compound, space group, case, theory, remark, ⁹¹Zr anisotropic hyperfine coupling constant b (A∥ = a + 2b) [MHz]
monoclinic ZrO2, P21/c, "Sc on Zr's site next to a vacancy of O, charge +2, spin 1/2, on the O site with 3 Zr at a mean 2.09 Å, about C1 symmetry, nucleus: Zr with 7 O at 2.05 to 2.36 Å, 2.36 Å from the atom with the most spin", HSE06, the isotropic part lacks core polarization, -0.65